First-principles data

Q: What does PET-OMat-S (machine-learned potential) give for Sr2TiMnO6 in P4/mmm, No. 123 (uniaxial strain ε = +1.2% along [110]) (remark: not the ground state)?
A: The average volume per atom is 12.0 Å^3/atom.